[r2SCAN+rVV10] polar orthorhombic (Pca21) Hf0.5Zr0.5O2 with Sc on 6.25% of the cation sites and compensating vacancies on 1.56% of the O sites, clamped to the polar phase's (111) plane at 0% biaxial strain, in its own lowest orientation, one quasi-random Hf15Zr15Sc2O63 cell: effective CN of Sc = 6.2, average bond distance of Sc to its bonded neighbors = 2.136 Å, effective CN of Hf = 6.7, average bond distance of Hf to its bonded neighbors = 2.130 Å, effective CN of Zr = 6.7, average bond distance of Zr to its bonded neighbors = 2.142 Å